First-principles data

Crystal & Space group & Functional & Remark & Fermi surface area (both spin channels included) [Å⁻²] & Mean Fermi velocity v$_{F}$ [×10⁵ m/s] & g(E$_{F}$), electronic density of states per atom at the Fermi level [states/(eV atom)] \\
\hline
Ni$_{3}$Sn$_{4}$ & C2/m & LAK & not checked against measurements & 21.1 & 6.95 & 0.378 \\
WNi4 & I4/m & TASK & not checked against measurements & 25.0 & 2.89 & 0.813 \\